Calculated properties

Q: What does r²SCAN give for Ni8BaP4 in I4/m, No. 87 (remark: metallic, and in good metals electrons carry most of the heat)?
A: The Pugh's ductility index (B/G) is 2.27, the longitudinal acoustic velocity is 5.94 km s⁻¹, the speed of sound (transverse waves) is 3.13 km s⁻¹, the v_m is 3.50 km s⁻¹, the θ_D is 438 K and the κ_L,min is 1.2 W/mK.